1. CsAgCoCl4 in P21/m: r2SCAN+U+rVV10 minimum cobalt–chlorine bond distance d_min 2.25 Å, minimum silver–chlorine bond distance d_min 2.55 Å, minimum cesium–chlorine bond distance d_min 3.32 Å
2. Pd₁₂SnSb₃ in No. 123: r²SCAN nearest-neighbour spacing d(Pd–Pd) 2.83 Å, minimum palladium–antimony bond distance d_min 2.83 Å, minimum palladium–tin bond distance d_min 2.83 Å
3. Sc₃Ni₂CuAl₃ in No. 189: r²SCAN minimum copper–aluminum bond distance d_min 2.47 Å, minimum nickel–aluminum bond distance d_min 2.63 Å, minimum scandium–nickel bond distance d_min 2.71 Å
4. LiMn₃(HPO₄)₂(PO₄) in No. 15: r2SCAN+U minimum hydrogen–oxygen bond distance d_min 1.07 Å, minimum phosphorus–oxygen bond distance d_min 1.51 Å, minimum lithium–oxygen bond distance d_min 2.14 Å, minimum manganese–oxygen bond distance d_min 2.15 Å
5. ZrTiN in No. 12: r²SCAN minimum titanium–nitrogen bond distance d_min 2.07 Å, minimum zirconium–nitrogen bond distance d_min 2.26 Å
6. Cs₂WBr₄F₂ in No. 12: r2SCAN+U+rVV10 minimum tungsten–fluorine bond distance d_min 1.94 Å, minimum tungsten–bromine bond distance d_min 2.57 Å, minimum cesium–fluorine bond distance d_min 3.02 Å
7. Li₂PdPb in No. 216: r²SCAN nearest-neighbour spacing d(Li–Li) 2.80 Å, minimum lithium–palladium bond distance d_min 2.80 Å, minimum palladium–lead bond distance d_min 2.80 Å
8. Sc₂Rh₃Si in No. 194: r²SCAN minimum rhodium–silicon bond distance d_min 2.45 Å, minimum scandium–rhodium bond distance d_min 2.78 Å
9. ScTa₂S₄ in No. 44: r²SCAN minimum tantalum–sulfur bond distance d_min 2.47 Å, minimum scandium–sulfur bond distance d_min 2.57 Å
10. Y₂MnSn₂ in No. 12: r²SCAN minimum manganese–tin bond distance d_min 2.66 Å, minimum yttrium–tin bond distance d_min 3.13 Å
11. SbSe₂ in No. 63: r2SCAN+rVV10 minimum antimony–selenium bond distance d_min 2.80 Å, nearest-neighbour spacing d(Se–Se) 2.83 Å
12. Ba₂Ac₂Fe₄O₁₁ in No. 65: r2SCAN+U minimum iron–oxygen bond distance d_min 1.88 Å, minimum actinium–oxygen bond distance d_min 2.66 Å, minimum barium–oxygen bond distance d_min 2.83 Å
13. Mg₂RhZn₆ in No. 136: r²SCAN minimum magnesium–rhodium bond distance d_min 2.69 Å, minimum magnesium–zinc bond distance d_min 2.71 Å, nearest-neighbour spacing d(Zn–Zn) 2.72 Å
14. orthorhombic dimanganese boride: r²SCAN nearest-neighbour spacing d(B–B) 2.09 Å, minimum manganese–boron bond distance d_min 2.17 Å
15. TeSe₂ in No. 1: r2SCAN+rVV10 nearest-neighbour spacing d(Se–Se) 2.41 Å, minimum tellurium–selenium bond distance d_min 2.59 Å
16. SrBiPuO6 in P-31c: r2SCAN+U minimum plutonium–oxygen bond distance d_min 2.01 Å, minimum bismuth–oxygen bond distance d_min 2.34 Å, minimum strontium–oxygen bond distance d_min 2.56 Å